DFT results

- Ta₂Mo₅(101̄1) surface (R3̄m, no. 166), 11.4 Å film: r2SCAN+SOC surface energy 3.4 J/m²
- Ni₈P(110) surface (I4/mmm, no. 139), 10.3 Å film: HSE12s (remark: doubtful: it includes the strain energy of another functional's geometry) surface energy 0.6 J/m²
- Co2Ge3O8 (C2/m), (100) surface, 14.3 Å film: r2SCAN meta-GGA surface energy 0.7 J/m²
- Sc₃MoN₄(010) surface (P2/c, no. 13), 12.4 Å film: r2SCAN meta-GGA surface energy 2.6 J/m²
- LaPt₂SnP(110) surface (P4/nmm, no. 129), 8.9 Å film: HSE06 hybrid DFT (remark: doubtful: it includes the strain energy of another functional's geometry) surface energy 1.0 J/m²
- TaNb₂VC₂(112̄0) surface (P3m1, no. 156), 4.6 Å film: r2SCAN+SOC (remark: doubtful: it includes the strain energy of another functional's geometry) surface energy 3.3 J/m²
- Zr₃Fe₂Cu(110) surface (P4/mmm, no. 123), 4.4 Å film: r2SCAN meta-GGA surface energy 1.8 J/m²
- MoRhPt(110) surface (I4mm, no. 107), 7.7 Å film: r2SCAN+SOC surface energy 2.7 J/m²
- Fr₂Pd₃Te₄(110) surface (Fmmm, no. 69), 6.0 Å film: MS0 (remark: doubtful: it includes the strain energy of another functional's geometry) surface energy 0.5 J/m²
- Nb5Ga3 (I4/mcm), (101) surface, 11.3 Å film: PET-OMAD-S (machine-learned potential) surface energy 2.1 J/m²
- Fe₄Ni₅(100) surface (I4/mmm, no. 139), 15.0 Å film: DFT (PBEsol) surface energy 2.8 J/m²
- Ti3MoGa2 (Cmmm), (100) surface, 6.4 Å film: PET-OMAD-S (machine-learned potential) surface energy 2.0 J/m²